DFT results

DFT-PBEsol run on Y2ScGaN4 [C2/m, monoclinic], neutral yttrium antisite on the scandium site (Y_Sc), 32-atom cell, from the pure elements finished: formation energy E_f = 0.71 eV
PET-OMat-S (machine-learned potential) run on FeCoZn [I4mm] finished: B_0 = 144 GPa
r2SCAN+D3(BJ)-ATM run on PdCu2Se4 [Imma, orthorhombic] finished: electronic DOS in a window of about ±0.4 eV centered on the Fermi energy = 0.603 states/eV per atom
DFT-HSE06 run on Ga5P3As2(100) slab [Imm2, orthorhombic], 7.8 Å film finished: ionisation energy = 5.66 eV